Simulation summary

When the (010) surface of Ca5Ag (C2/m) (7.7 Å film) is calculated with r2SCAN, the surface energy is 0.60 J/m2. We ran r2SCAN+D3(BJ)+SOC on the (001) face of CaAs₂ (calcium arsenide) (Pnma) (d_slab = 20.7 Å) (remark: doubtful: it includes the strain energy of another functional's geometry) and found that its surface energy is 0.93 J/m2. We ran MACE-MPA-0 (machine-learned potential) on the (100) face of La-Ag-Al compound LaAg₂Al₂ (I4/mmm) (d_slab = 6.7 Å) and found that its surface energy is 0.98 J/m2. When the (100) face of Ir-Co compound Ir₈Co (I4/mmm) (d_slab = 8.0 Å) is calculated with r2SCAN (remark: doubtful), the surface energy is 2.98 J/m2.